Si dangling bond (backed by two Si and one O) with Sb in place of the Si near the interface of SiO2 on Si0.75Ge0.25(001) strained to Si, Si0.75Ge0.25 side of interface 2, d = 0.8 Å
functional: r²SCAN
remark: one site in one model; shallow levels aren't counted
equilibrium defect charge state across the full band gap of Si0.75Ge0.25: 0.00 e